Calculated properties

We ran r²SCAN+rVV10 on a free-standing (101) slab of tetragonal (P42/nmc) Hf0.5Zr0.5O2 with 5 cation layers (indices in the a, b, c = 3.6, 3.6, 5.2 Å setting, Hf/Zr alternating plane by plane, after adsorption of 3 H2O per side per 45 Å² cell) (remark: not checked against measurements; it may have no barrier to the lower form; only metastable) and found that its energy above the lowest structure found for this film is 25 meV per cation.